Simulation summary

ordered Ga₀.₅Al₀.₅BN₂ [R3m] by DFT-PBEsol → ΔHf -0.85 eV/atom